DFT results

compound  space group  system  functional  remark  result
Mn$_{2}$CuGe  #123  -  N12  -  frequency of the lowest Γ-point optical mode (negative values denote imaginary frequencies) 162.3 cm-1
PtAu5  C2/m  -  GGA-PBEsol  without LO-TO splitting  highest-frequency Γ mode without LO–TO splitting 164 cm-1
ordered PbSe$_{0.8}$Te$_{0.2}$  #166  at 4 GPa  r²SCAN  -  a-axis length 4.319 Å; lattice parameter c 52.81 Å; ρ 8.640 g/cm^3; average nearest-neighbor distance 3.038 Å; minimum distance from Pb to its nearest neighbors 3.021 Å; longest Pb–neighbour distance in the first coordination sphere 3.161 Å
LaScIn  #129  -  PET-OMAD-S (machine-learned potential)  -  second-order elastic constant C$_{11}$ 66.92 GPa; second-order elastic constant C$_{12}$ 40.31 GPa; second-order elastic constant C$_{13}$ 39.27 GPa; second-order elastic constant C$_{33}$ 72.64 GPa; second-order elastic constant C$_{44}$ -10.58 GPa